First-principles data

| Compound | Space group | Theory | Formation energy per atom [eV per atom] |
|---|---|---|---|
| Mn₃Pd₂₀P₆ | Fm3̄m | DFT (r2SCAN) | -0.5 |
| BaNi₂F₆ | P3̄1m | DFT (r2SCAN) | -2.9 |
| SrZnAsF | P4/nmm | r2SCAN+rVV10 | -2.1 |
| KTbO₂ | R3̄m | r2SCANh | -3.0 |